{"formula": "Er2Mn2O7", "sg": "Fd-3m", "xc": "r²SCAN+U and HSE06", "centre of the most intense infrared absorption band [cm-1]": 450, "IR intensity of the most intense mode [km/mol]": 7456, "summed IR intensity ΣI_IR [km/mol]": 12273, "maximum polar-mode LO frequency ω_LO [cm-1]": 714}